| crystal | space group | case | measured | theory | remark | result |
|---|---|---|---|---|---|---|
| Mg3Zn5SSe7 | Pm | +1.5% biaxial strain in the (010) plane | - | GGA-PBE | - | maximum distance from Se to its first-shell neighbors 2.639 Å; strain perpendicular to the (010) plane -1.080 % |
| S3Se2TeZn6 | P3m1 | - | - | GGA-PBE | - | formation energy per atom -0.7 eV/atom |
| CdMgSe3Zn | P3m1 | - | - | GGA-PBEsol | - | Debye temperature from elastic constants 219.1 K |
| AlN (aluminum nitride) | - | under uniaxial strain of -2% in the [0001] direction | - | MEAM (force field) | - | elastic strain energy 3.018 meV per atom; uniaxial stress (tension positive) -4.371 GPa |
| ClFe2Sb | - | free-standing 2D crystal | - | vdW-DF-cx | - | calculated band gap 0.0 eV |
| beta-Si3N4 | P63/m | started as P63 | Si3N4 (γ, spinel, Fd-3m): band gap 5.05 eV | HSE03 | - | calculated min. direct gap 5.725 eV |
| AlN2Sc | P4/mmm | ε_biax = +1.6% in the (110) plane, all other strains zero | - | r²SCAN | - | conduction-band effective mass 0.29 m0 |
| HfO6SnSr2 | I4/m | biaxial ε∥ = +3%, (001) plane | - | GGA-PBEsol | - | strain perpendicular to the (001) plane -1.611 % |
| Ca2HfZrO6 | P4/mmm | - | - | LDA | - | calculated band gap 3.4 eV |
| FeO4Te | Cmmm | - | - | r²SCAN | not the ground state; doubtful: it includes the strain energy of another functional's geometry | formation energy per atom -1.2 eV/atom |
| AlGa3Sb4 | Cm | - | - | LDA | - | formation energy per atom -0.1 eV/atom |
| AlInN4Sc2 | P2/m | under uniaxial strain of +2.25% in the [001] direction | - | MACE-MPA-0 (machine-learned potential) | - | average volume per atom 11 Å3/atom |
| Cd3S5Zn2 | R3m | under uniaxial strain of +2% in the [11-20] direction | - | GGA-PBE | - | conduction-band effective mass 0.13 m0 |
| Co2NbPt | P4/mmm | - | - | WC | - | formation energy per atom -0.4 eV/atom |
| 24R-silicon carbide | - | +2.4% strain along [1-100], no Poisson relaxation | - | PET-OMAD-S+D3(BJ) (machine-learned potential) | - | elastic strain energy 8.628 meV per atom; uniaxial stress (tension positive) 11.08 GPa |
| InN8Sc3Y4 | P2/m | under uniaxial strain of -1% in the [001] direction | - | GGA-PBEsol | - | maximum distance from N to its first-shell neighbors 2.424 Å; avg. transverse strain εT 0.210 % |